Computed values

## monoclinic zirconium oxide, Nb substitutional on Zr (NbZr), in its lowest form at each charge
DFT-HSE06 results
remark: not checked against measurements
relaxation volume in charge state +1 with the Fermi level at the valence band maximum: -3.9 Å³
relaxation volume in charge state +1 with the Fermi level at the conduction band minimum: -4.5 Å³
change in formation energy per unit tensile biaxial strain in the (001) plane for charge state +1 with the Fermi level at the valence band maximum: 118 meV/%
strain derivative of the defect formation energy under uniaxial tension along [100], charge state +1, Fermi level at the VBM: 60 meV/%

## the second transition state in the aqueous cleavage of the Ge-H bond of Ge(GeH3)F2-H (a cluster model of germanium) by HF, 3 further explicit waters, etchant at 1 mol/L, associative path; at this point: Ge-H breaks and H transfer
ωB97M-V/SMD//B3LYP-D4 results
WBI of the Ge–H bond to the leaving group: 0.33
central Ge atomic charge (IAO): 1.36 e
q_IAO(leaving H): -0.22 e

## adsorbate-free β-Si3N4(10-10), C atom (in CH3; bonded to 3 H, and to Si of the surface) of reacted AlMe2Cl (split into CH3Al (on N), CH3 (on Si) and Cl (on Si)), coverage 0.76 per nm²
r2SCAN ΔSCF on r2SCAN+rVV10 geometries results
remark: its lab check passed, but had no case like this; other products may be lower
C 1s binding energy (referenced to the vacuum level of the adsorbate-free surface, calibrated to one measured line): 290.04 eV

## Ni_Se point defect in suspended monolayer InSe
DFT-HSE06 results
remark: the same atoms are lower as another defect; a hybrid suits the metal reservoir poorly; not checked against measurements
formation energy when neutral (from fcc Ni and solid Se): 3.48 eV